Computed values

(311)-oriented Ru9Zn6GeSb8 surface (#225) | r²SCAN+rVV10 | E_surf: 1.82 J/m^2
MgCr4Pd5Pt2 (#123) | DFT-HSE06 | calculated band gap: 0.00 eV
La11CuNb4O28 (#1) | DFT-r2SCAN | net magnetization: 0.00 Bohr magnetons per atom
Ga32As7P24Cl (P-43m) | DFT-r2SCAN | net magnetization: 0.00 Bohr magnetons per atom